Calculated properties

At the r2SCAN (CP2K, on a learned potential's structure, mesh ang: 28, transmission mesh ang: 130) level, the Σ5(310) grain boundary of Cu doped interstitially with C at site 1 shows a specific resistance of 0.615 fΩ m².
According to LDA (SIESTA, unrelaxed, basis: single-ζ polarised, mesh ang: 28, reach ang: 9, transmission mesh ang: 130), a Σ3(112) GB in pure Mo has a specific resistance of 0.572 fΩ m².
According to r2SCAN (our DFT code, on a learned potential's structure, transmission mesh ang: 130), the Ru (10-12) grain boundary with C at interstitial site 1 has a specific resistance of 0.665 fΩ m².
According to LDA (SIESTA, on a learned potential's structure, single-ζ), a (10-11) grain boundary in ruthenium doped substitutionally with oxygen at the site of large local atomic volume has a specific resistance of 1.000 fΩ m².